DFT results

PBE0-D4//rev-vdW-DF2 gives solid Fe(C7H3N2)(C5H5) (C7H3N2 has SMILES N#CC1=CC=CC1=C=[N-]) (molecular crystal, space group P21/m, Z = 2 in the primitive cell) (remark: the same calculation in rev-vdW-DF2 missed its lab check on differences between like compounds) a sublimation energy excluding zero-point and thermal contributions of 108.3 kJ mol⁻¹, an enthalpy change on sublimation at 298 K of 102.6 kJ mol⁻¹ and a static sublimation energy (D4 dispersion term only) of 94.8 kJ mol⁻¹.

rev-vdW-DF2 predicts that the sublimation 1/3 Ni3(hfac)6(s) → NiC10F12H2O4(g) (molecular crystal in P21/c with Z = 4 in the primitive cell, ordered approximant of a disordered structure) (remark: this method missed its lab check on differences between like compounds; this functional's sublimation energies depend on the pseudopotentials) has a sublimation energy excluding zero-point and thermal contributions of 59.4 kJ mol⁻¹ and a ΔH_sub(298 K) estimated as ΔE_static − 2RT of 54.4 kJ mol⁻¹.

PBE0-D4//rev-vdW-DF2 gives the sublimation 1/2 In2(NHtBu)2(NMe2)4(s) → InC8H22N3(g) (hypothetical molecular crystal, P21/c, primitive cell containing 2 f.u., structure prototype: the Al analog) (remark: the same calculation in rev-vdW-DF2 missed its lab check on differences between like compounds; the real compound may be bridged, and far less volatile) a sublimation energy excluding zero-point and thermal contributions of 173.1 kJ mol⁻¹ and a ΔH_sub(298 K) estimated as ΔE_static − 2RT of 168.2 kJ mol⁻¹.

PBE0-D4//rev-vdW-DF2 predicts that solid Gd(C10H10F7O2)3(bipy) (C10H10F7O2 has SMILES CC(C)(C)C(=O)C=C([O-])C(F)(F)C(F)(F)C(F)(F)F) (molecular crystal, space group P21/c, 4 formula units per primitive cell, hypothetical packing copied from the Dy analogue) (remark: the same calculation in rev-vdW-DF2 missed its lab check on differences between like compounds) has a sublimation energy excluding zero-point and thermal contributions of 160.2 kJ mol⁻¹, a ΔH_sub(298 K) estimated as ΔE_static − 2RT of 155.3 kJ mol⁻¹ and a static sublimation energy (D4 dispersion term only) of 178.5 kJ mol⁻¹.

r2SCAN-D4//rev-vdW-DF2 predicts that the sublimation 1/2 Al2(C17H32N3)2(OMe)2(Me)2(s) → AlC19H38N3O(g) (C17H32N3 has SMILES CCN(CC)C(=NC1CCCCC1)[N-]C1CCCCC1) (molecular crystal, space group C2/c, Z = 2 in the primitive cell) (remark: the same calculation in rev-vdW-DF2 missed its lab check on differences between like compounds) has a sublimation energy excluding zero-point and thermal contributions of 169.7 kJ mol⁻¹ and an enthalpy change on sublimation at 298 K of 166.1 kJ mol⁻¹.

r2SCAN-D4//rev-vdW-DF2 predicts that the sublimation 1/2 In2(C8H15N2)2(Et)4(s) → InC12H25N2(g) (C8H15N2 has SMILES CCC(C)N=C1CCC[N-]1) (hypothetical molecular crystal, P21/c, primitive cell containing 2 f.u., structure prototype: the Al analog) (remark: the same calculation in rev-vdW-DF2 missed its lab check on differences between like compounds; the real compound may be bridged, and far less volatile) has a sublimation energy excluding zero-point and thermal contributions of 111.9 kJ mol⁻¹ and a ΔH_sub(298 K) estimated as ΔE_static − 2RT of 107.0 kJ mol⁻¹.

r2SCAN-D4//rev-vdW-DF2 gives solid Fe(C6H4N)(C5H5) (C6H4N has SMILES [N-]=C=C1C=CC=C1) (P212121 molecular crystal, primitive cell of 4 formula units) (remark: the same calculation in rev-vdW-DF2 missed its lab check on differences between like compounds) a sublimation energy excluding zero-point and thermal contributions of 93.9 kJ mol⁻¹, an enthalpy change on sublimation at 298 K of 88.3 kJ mol⁻¹ and a static sublimation energy (D4 dispersion term only) of 50.2 kJ mol⁻¹.

rev-vdW-DF2 predicts that the sublimation 1/4 Cu4(C6H6F9O3P)4(O2CCF3)4(s) → CuC8F12H6O5P(g) (C6H6F9O3P has SMILES FC(F)(F)COP(OCC(F)(F)F)OCC(F)(F)F) (molecular crystal in C2/c with Z = 2 in the primitive cell, ordered approximant of a disordered structure) (remark: this method missed its lab check on differences between like compounds; this functional's sublimation energies depend on the pseudopotentials) has a sublimation energy excluding zero-point and thermal contributions of 156.5 kJ mol⁻¹ and a ΔH_sub(298 K) estimated as ΔE_static − 2RT of 151.5 kJ mol⁻¹.

rev-vdW-DF2 gives solid La(C13H28N3)(C5H5)2 (C13H28N3 has SMILES CC(C)N=C([N-]C(C)C)N(C(C)C)C(C)C) (hypothetical molecular crystal, P21/c, primitive cell containing 4 f.u., structure prototype: the Y analog) (remark: this method missed its lab check on differences between like compounds; this functional's sublimation energies depend on the pseudopotentials) a sublimation energy excluding zero-point and thermal contributions of 143.8 kJ mol⁻¹, a ΔH_sub(298 K) estimated as ΔE_static − 2RT of 138.9 kJ mol⁻¹, an E_coh (relative to isolated molecules at the in-crystal geometry) of 150.9 kJ mol⁻¹ and an intramolecular energy change on going from the crystal conformation to the relaxed gas-phase conformation of -7.1 kJ mol⁻¹.

r2SCAN+rVV10//rev-vdW-DF2 gives the sublimation 1/2 Li2(C11H25N2Si)2(s) → LiC11H25N2Si(g) (C11H25N2Si has SMILES CC(C)[N-][Si](C)(C)CN1CCCCC1) (molecular crystal, space group C2/c, Z = 2 in the primitive cell) (remark: the same calculation in rev-vdW-DF2 missed its lab check on differences between like compounds) a sublimation energy excluding zero-point and thermal contributions of 179.1 kJ mol⁻¹ and a ΔH_sub(298 K) estimated as ΔE_static − 2RT of 174.2 kJ mol⁻¹.

r2SCAN+rVV10//rev-vdW-DF2 predicts that FeMn2(CO)14 (solid) (molecular crystal, space group C2/m, Z = 2 in the primitive cell) (remark: the same calculation in rev-vdW-DF2 missed its lab check on differences between like compounds) has a sublimation energy excluding zero-point and thermal contributions of 122.7 kJ mol⁻¹ and an enthalpy change on sublimation at 298 K of 118.0 kJ mol⁻¹.

rev-vdW-DF2 gives solid Cr(C8H11N)(CO)3 (C8H11N has SMILES CN(C)c1ccccc1) (molecular crystal, space group P-1, Z = 4 in the primitive cell) (remark: this method missed its lab check on differences between like compounds; this functional's sublimation energies depend on the pseudopotentials) a sublimation energy excluding zero-point and thermal contributions of 122.4 kJ mol⁻¹, an enthalpy change on sublimation at 298 K of 116.2 kJ mol⁻¹, an E_coh (relative to isolated molecules at the in-crystal geometry) of 127.5 kJ mol⁻¹ and an intramolecular energy change on going from the crystal conformation to the relaxed gas-phase conformation of -5.0 kJ mol⁻¹.